formula  symmetry  case  method  remark  result
barium zirconium nitride Ba4ZrN4  P-1, no. 2  -  r2SCAN meta-GGA  -  r2SCAN-BTE phonon thermal conductivity at 300 K, maximised over all directions 1.25 W m⁻¹ K⁻¹
scandium hafnium nitride ScHfN  P3m1, no. 156  -  DFT (PBEsol)  -  ΔE_f -1.33 eV atom⁻¹
lead titanium oxide PbTi3O7  P21/m, no. 11  -  Boltzmann equation in r2SCAN  -  relative coherence contribution to the lattice thermal conductivity at 300 K (BTE, r2SCAN) 28.44 %; ratio of largest to smallest principal lattice thermal conductivity at 300 K from the phonon Boltzmann equation at the r²SCAN level 2.31; lattice thermal conductivity along the least conductive direction at 300 K (BTE, r2SCAN) 1.80 W m⁻¹ K⁻¹; average phonon linewidth-to-frequency ratio at 300 K from the Boltzmann transport equation with r2SCAN 4.09 %; average lattice thermal conductivity at 300 K (r2SCAN) 2.81 W m⁻¹ K⁻¹
ScZr4N  C2/c  (310) surface  r2SCAN meta-GGA  -  surface energy per unit area 1.80 J/m^2
ordered Ba0.25Sr0.75TiO3  P4/mmm, no. 123  gap: own, wavelength: 589, thickness: 500  r2SCAN with independent particles and r2SCANh's gap, where absorption reaches 1 per μm  by direct transitions alone, 0.33 eV above the indirect gap  absorption onset (α = 1 μm⁻¹) 3.40 eV
platinum antimonide Pt7Sb  Fm-3m, no. 225  -  DFT (PBEsol)  -  logarithmic average phonon frequency ω_log 8.4 meV; λ_L (clean limit) 64 nm; intrinsic coherence length ξ_0 299 nm; relative width of the superconducting gap distribution on the Fermi surface 84 %; λ_ep⟨(ħω)²⟩ 59 meV²
CuAl3As2Se2  P-4m2, no. 115  gap: HSE06, wavelength: 1550, thickness: 500  an independent-particle absorption spectrum (r2SCAN, shifted to HSE06's gap)  -  calculated blueshift of the optical absorption onset from the electronic band gap 0.21 eV; n at 1550 nm 2.68; birefringence value (Δn) at λ = 1550 nm 0.040
lanthanum yttrium oxide LaY7O12  C2/c, no. 15  -  a photodiode's simulation (drift-diffusion, with HSE06's gap and AMSET on r2SCAN's bands)  -  photodetector bandwidth 5.76 GHz; bandwidth × quantum efficiency 5.36 GHz; photodiode saturation current density 2187.8 A/cm²; QE at 213 nm 93 %